Computed values

compound	symmetry	method	unscreened plasma energy of free electrons [eV]	least unscreened plasma energy over polarisations [eV]	lowest plasmon [eV]	plasmonic quality −ε1/ε2 at 633 nm	sunlight absorbed by an opaque piece [%]	daylight through a 10 nm film [%]
Ba2IrGa7	P-4m2	r²SCAN	3.79	2.60	12.01	0.44	38	25